DFT results

DFT (r2SCAN) run on Sc3InHfN5 (space group No. 160), (0001) face finished: surface formation energy = 1.51 J m⁻²
DFT-PBEsol run on Hf5Ir3B (space group No. 193) finished: shear elastic modulus = 37 GPa, elastic modulus = 104 GPa
DFT (r2SCAN) run on Sc5Hf4N6 (space group No. 166) finished: magnetic moment per atom = 0.00 μB per atom
DFT (r2SCAN) run on Zn8FeGa3O9N3 (space group P1), (010) surface (remark: on the ZnFeO2 side of (010), O next to Fe, H to O) finished: r²SCAN co-adsorption energy of adjacent H2O fragments = -0.66 eV
r2SCAN+U run on MnTiV4O14 (space group No. 148) finished: min(E_non-FM) − EFM = -4 meV per magnetic atom
hybrid DFT (HSE06) run on Zr6SiBr12 (space group R-3) finished: computed bandgap = 0.37 eV
DFT (r2SCAN) run on Hg4Hf5N4 (space group No. 166), species: H2 finished: −ΔE_rxn for H2 uptake = 1.43 eV per molecule, H2 mass uptake (step 1) = 0.06 %
r2SCAN+rVV10 run on Cs4ZnSe3 (space group No. 62) finished: formation energy from the elements = -1.26 eV per atom